Calculated properties

r2SCAN+rVV10 shifted to the HSE06 gap run on CsGeAsCl6 (#149) finished: refractive index for 589 nm light polarised normal to the c axis = 2.04, refractive index n in the crystallographic c direction at λ = 589 nm = 2.00
r2SCAN+U run on ZnFeO(BO3) (#26) finished: average volume per atom = 9.7 Å3/atom
r²SCAN run on LaAu7Ga5 (#44) finished: density of states at the Fermi level with spin-orbit coupling = 0.25 per eV per atom
r2SCAN+U run on SrTiF5 (#14) finished: average Bader volume per Sr atom = 16.5 Å^3, average Bader volume per Ti atom = 8.2 Å^3, average Bader volume per F atom = 14.3 Å^3